Simulation summary

Sc<sub>2</sub>MgN [P6<sub>3</sub>/mmc], (10-10) facet, 5.5 Å thin film
functional: DFT-r2SCAN
average nearest-neighbor distance: 2.359 Å
z<sub>max</sub> − z<sub>min</sub> of the slab's atomic positions: 6.488 Å
shortest interatomic distance d<sub>min</sub>: 2.130 Å

NiPt<sub>2</sub>Fe<sub>3</sub> [P4/mmm], (1 1 0) facet, 5.6 Å thin film
functional: DFT-PBEsol
average nearest-neighbor distance: 2.517 Å
z<sub>max</sub> − z<sub>min</sub> of the slab's atomic positions: 3.811 Å
shortest interatomic distance d<sub>min</sub>: 2.378 Å

SnCoTi [Pnma], (0 1 0) facet, 8.1 Å thin film
functional: DFT-r2SCAN
average nearest-neighbor distance: 2.391 Å
z<sub>max</sub> − z<sub>min</sub> of the slab's atomic positions: 6.445 Å
shortest interatomic distance d<sub>min</sub>: 2.272 Å

Au<sub>3</sub>Pd<sub>3</sub>Mg [P6<sub>3</sub>/m], (10-11) facet, 7.6 Å thin film
functional: DFT-r2SCAN
average nearest-neighbor distance: 2.692 Å
z<sub>max</sub> − z<sub>min</sub> of the slab's atomic positions: 6.884 Å
shortest interatomic distance d<sub>min</sub>: 2.603 Å

RuK<sub>2</sub>Br<sub>6</sub> [C2/m], (0 0 1) facet, 11.8 Å thin film
functional: DFT-HSE06
average nearest-neighbor distance: 2.686 Å
z<sub>max</sub> − z<sub>min</sub> of the slab's atomic positions: 9.534 Å
shortest interatomic distance d<sub>min</sub>: 2.433 Å

ZnAs<sub>2</sub> [P2<sub>1</sub>/c], (0 0 1) facet, 3.9 Å thin film
functional: DFT-HSE06
average nearest-neighbor distance: 2.344 Å
z<sub>max</sub> − z<sub>min</sub> of the slab's atomic positions: 3.743 Å
shortest interatomic distance d<sub>min</sub>: 2.262 Å

CoCuLuP<sub>2</sub> [I-4m2], (1 0 0) facet, 5.6 Å thin film
functional: DFT-r2SCAN
average nearest-neighbor distance: 2.343 Å
z<sub>max</sub> − z<sub>min</sub> of the slab's atomic positions: 4.137 Å
shortest interatomic distance d<sub>min</sub>: 2.171 Å

Sc4GaAlN2 [P-6m2], (11-20) surface, 8.0 Å film
functional: DFT-r2SCAN
average nearest-neighbor distance: 2.268 Å
z<sub>max</sub> − z<sub>min</sub> of the slab's atomic positions: 6.350 Å
shortest interatomic distance d<sub>min</sub>: 2.054 Å

CsICl<sub>6</sub> [R-3m], (11-20) facet, 5.0 Å thin film
functional: DFT-HSE06
average nearest-neighbor distance: 2.627 Å
z<sub>max</sub> − z<sub>min</sub> of the slab's atomic positions: 3.478 Å
shortest interatomic distance d<sub>min</sub>: 2.470 Å

PtMo<sub>2</sub>Ti<sub>3</sub> [Cmmm], (0 1 0) facet, 19.9 Å thin film
functional: DFT-r2SCAN
average nearest-neighbor distance: 2.675 Å
z<sub>max</sub> − z<sub>min</sub> of the slab's atomic positions: 17.78 Å
shortest interatomic distance d<sub>min</sub>: 2.611 Å

Ca<sub>3</sub>SeC<sub>3</sub> [P-6m2], (11-20) facet, 10.1 Å thin film
functional: DFT-HSE06
average nearest-neighbor distance: 2.054 Å
z<sub>max</sub> − z<sub>min</sub> of the slab's atomic positions: 8.546 Å
shortest interatomic distance d<sub>min</sub>: 1.322 Å

chlorargyrite (AgCl), (0 0 1) facet, 8.2 Å thin film
functional: DFT-r2SCAN
average nearest-neighbor distance: 2.743 Å
z<sub>max</sub> − z<sub>min</sub> of the slab's atomic positions: 5.675 Å
shortest interatomic distance d<sub>min</sub>: 2.714 Å

Zn<sub>2</sub>LaMg<sub>2</sub>, (100)-cut slab, film thickness ~9 Å, plane indexed on the ordered lattice, Ce replacing the outermost La atoms
functional: DFT-PBEsol
average nearest-neighbor distance: 2.711 Å
thickness d from the bottommost to the topmost atom: 6.454 Å
distance from a substituted site to the nearest host atom in the film: 3.038 Å

Cu<sub>2</sub>Nb<sub>3</sub> [I4/mmm], (1 1 0) facet, 4.6 Å thin film
functional: DFT-r2SCAN
average nearest-neighbor distance: 2.582 Å
z<sub>max</sub> − z<sub>min</sub> of the slab's atomic positions: 2.223 Å
shortest interatomic distance d<sub>min</sub>: 2.513 Å

Ag<sub>2</sub>LaCa<sub>2</sub>Ge<sub>2</sub> [R-3m], (11-20) facet, 4.6 Å thin film
functional: DFT-r2SCAN
average nearest-neighbor distance: 2.800 Å
z<sub>max</sub> − z<sub>min</sub> of the slab's atomic positions: 3.211 Å
shortest interatomic distance d<sub>min</sub>: 2.630 Å

RhCu5, (010) film, about 7 Å thick, with Ag for the outermost Cu
functional: DFT-PBEsol
average nearest-neighbor distance: 2.512 Å
thickness d from the bottommost to the topmost atom: 6.811 Å
distance from a substituted site to the nearest host atom in the film: 2.554 Å

IrV<sub>8</sub> [I4/mmm], (1 0 0) facet, 4.4 Å thin film
functional: DFT-r2SCAN
average nearest-neighbor distance: 2.443 Å
z<sub>max</sub> − z<sub>min</sub> of the slab's atomic positions: 2.725 Å
shortest interatomic distance d<sub>min</sub>: 2.400 Å

Bi<sub>5</sub>Ba [Immm], (1 0 0) facet, 10.1 Å thin film
functional: DFT-r2SCAN
average nearest-neighbor distance: 3.177 Å
z<sub>max</sub> − z<sub>min</sub> of the slab's atomic positions: 7.394 Å
shortest interatomic distance d<sub>min</sub>: 3.005 Å

ordered GeS<sub>0.4</sub>Se<sub>0.4</sub>Te<sub>0.2</sub> [R3m], (11-20) facet, 7.8 Å thin film
functional: DFT-HSE06
average nearest-neighbor distance: 2.506 Å
z<sub>max</sub> − z<sub>min</sub> of the slab's atomic positions: 6.388 Å
shortest interatomic distance d<sub>min</sub>: 2.325 Å

TaHoBa<sub>2</sub>O<sub>6</sub> [Fm-3m], (1 1 0) facet, 5.9 Å thin film
functional: DFT-PBEsol
average nearest-neighbor distance: 2.096 Å
z<sub>max</sub> − z<sub>min</sub> of the slab's atomic positions: 5.061 Å
shortest interatomic distance d<sub>min</sub>: 1.846 Å

AgBS<sub>2</sub> [P2<sub>1</sub>], (1 0 0) facet, 13.0 Å thin film
functional: DFT-PBEsol
average nearest-neighbor distance: 1.971 Å
z<sub>max</sub> − z<sub>min</sub> of the slab's atomic positions: 11.52 Å
shortest interatomic distance d<sub>min</sub>: 1.773 Å

AgRuScY [P4mm], (1 1 0) facet, 9.3 Å thin film
functional: DFT-r2SCAN
average nearest-neighbor distance: 2.751 Å
z<sub>max</sub> − z<sub>min</sub> of the slab's atomic positions: 7.461 Å
shortest interatomic distance d<sub>min</sub>: 2.577 Å

Zn<sub>5</sub>Rh<sub>6</sub>B [Immm], (0 1 0) facet, 8.9 Å thin film
functional: DFT-r2SCAN
average nearest-neighbor distance: 2.382 Å
z<sub>max</sub> − z<sub>min</sub> of the slab's atomic positions: 8.587 Å
shortest interatomic distance d<sub>min</sub>: 2.090 Å

NiPt<sub>8</sub> [I4/mmm], (1 0 0) facet, 8.2 Å thin film
functional: DFT-PBEsol
average nearest-neighbor distance: 2.646 Å
z<sub>max</sub> − z<sub>min</sub> of the slab's atomic positions: 6.675 Å
shortest interatomic distance d<sub>min</sub>: 2.601 Å

Ir<sub>2</sub>Ba<sub>2</sub>BGe<sub>2</sub> [C2/m], (0 1 0) facet, 8.6 Å thin film
functional: DFT-r2SCAN
average nearest-neighbor distance: 2.398 Å
z<sub>max</sub> − z<sub>min</sub> of the slab's atomic positions: 6.910 Å
shortest interatomic distance d<sub>min</sub>: 1.935 Å

ordered Cd<sub>0.2</sub>Hg<sub>0.8</sub>Te [I-4m2], (1 0 0) facet, 9.2 Å thin film
functional: DFT-r2SCAN
average nearest-neighbor distance: 2.781 Å
z<sub>max</sub> − z<sub>min</sub> of the slab's atomic positions: 7.547 Å
shortest interatomic distance d<sub>min</sub>: 2.768 Å

InCo [P6/mmm], (10-11) facet, 10.4 Å thin film
functional: DFT-r2SCAN
average nearest-neighbor distance: 2.562 Å
z<sub>max</sub> − z<sub>min</sub> of the slab's atomic positions: 9.543 Å
shortest interatomic distance d<sub>min</sub>: 2.426 Å

Rh<sub>6</sub>Ca<sub>2</sub>B [Fm-3m], (1 1 1) facet, 14.0 Å thin film
functional: DFT-r2SCAN
average nearest-neighbor distance: 2.265 Å
z<sub>max</sub> − z<sub>min</sub> of the slab's atomic positions: 12.53 Å
shortest interatomic distance d<sub>min</sub>: 2.073 Å

AuPtCaSr, (110)-cut slab, t ≈ 8 Å, outermost Au atoms replaced with Ag
functional: DFT-PBEsol
average nearest-neighbor distance: 3.018 Å
thickness d from the bottommost to the topmost atom: 5.511 Å
distance from a substituted site to the nearest host atom in the film: 3.061 Å

HfYN<sub>2</sub> [R-3m], (11-20) facet, 9.8 Å thin film
functional: DFT-r2SCAN
average nearest-neighbor distance: 2.204 Å
z<sub>max</sub> − z<sub>min</sub> of the slab's atomic positions: 8.734 Å
shortest interatomic distance d<sub>min</sub>: 2.091 Å

PtIr [P4/nmm], (1 0 0) facet, 5.5 Å thin film
functional: DFT-r2SCAN
average nearest-neighbor distance: 2.534 Å
z<sub>max</sub> − z<sub>min</sub> of the slab's atomic positions: 3.901 Å
shortest interatomic distance d<sub>min</sub>: 2.476 Å

AlCo<sub>8</sub> [I4/mmm], (0 0 1) facet, 7.0 Å thin film
functional: DFT-r2SCAN
average nearest-neighbor distance: 2.436 Å
z<sub>max</sub> − z<sub>min</sub> of the slab's atomic positions: 5.379 Å
shortest interatomic distance d<sub>min</sub>: 2.419 Å